compound & functional & remark & Eth (thermochemical, 0 K) [eV] \\
\hline
the gas-phase dissociative ionization e⁻ + MoCl2Br2 → MoClBr2⁺ + Cl + 2 e⁻ & r2SCAN-D4//ωB97X-D3(BJ) & not checked against measurements & 12.23 \\
the gas-phase dissociative ionization e⁻ + AlH2(OtBu) → AlH2⁺ + OtBu + 2 e⁻ & r2SCAN-D4//ωB97X-D3(BJ) & not checked against measurements & 12.02 \\
O-loss channel forming PI₂⁻ in DEA to gaseous POI₂ & r2SCAN-D4//ωB97X-D3(BJ) & not checked against measurements & 3.16 \\
gas-phase dipolar dissociation e⁻ + Pd(O₂CH) → Pd⁺ + O₂CH⁻ + e⁻ & ωB97M-V//ωB97X-D3(BJ) & not checked against measurements & 7.68 \\
the gas-phase dissociative electron attachment e⁻ + RuCpCl(CO) → RuCpCl⁻ + CO & B2GP-PLYP-D3(BJ)//ωB97X-D3(BJ) & not checked against measurements; a ground state's spin is unsure & 0.90 \\
gas-phase ion-pair formation e⁻ + NbO(OMe) → Nb(OMe)⁺ + O⁻ + e⁻ & CCSD(T)//ωB97X-D3(BJ) & not checked against measurements; some of this molecule's thresholds have a large triples correction & 12.30 \\
Cl⁺ fragment ion production via e⁻ + MgCl(OH) → Mg(OH) + Cl⁺ + 2e⁻ in the gas phase & PBE0-D3(BJ)//ωB97X-D3(BJ) & not checked against measurements & 17.64 \\
dissociative electron attachment to gas-phase TiH₂Cl₂ yielding H⁻ and TiHCl₂ & PBE0-D3(BJ)//ωB97X-D3(BJ) & not checked against measurements & 1.51 \\